According to HSE, an O vacancy (charge +1; the missing O was bonded to 2 Ga and 1 Zn; nearest metals Ga at 1.8 Å, Ga at 2.0 Å, Zn at 2.5 Å, Zn at 3.1 Å and In at 3.3 Å) in amorphous InGaZnO4 generated with a cooling rate of 270 K/ps (remark: not checked against measurements; a learned potential made the glass) has an energy of charge state q minus the mean energy of states q−1 and q+1 (q is never stable when positive) of 1.48 eV.
According to HSE, an O vacancy (charge +1; the missing O was bonded to 2 Ga and 1 Zn; nearest metals Ga at 1.9 Å, Zn at 2.0 Å, Ga at 2.2 Å, Ga at 3.2 Å and Ga at 3.5 Å) in amorphous Ga-Zn oxide (Ga:Zn = 2:1) (remark: not checked against measurements; a learned potential made the glass) has an energy of charge state q minus the mean energy of states q−1 and q+1 (q is never stable when positive) of 0.71 eV.
At the HSE level, an O vacancy (charge +1; the missing O was bonded to 2 In and 1 Zn; nearest metals Zn at 1.7 Å, In at 1.8 Å, In at 2.3 Å, In at 3.3 Å and Zn at 3.6 Å) in amorphous In-Zn oxide (In:Zn = 1:2) (remark: not checked against measurements; a learned potential made the glass) shows an energy of charge state q minus the mean energy of states q−1 and q+1 (q is never stable when positive) of 1.23 eV.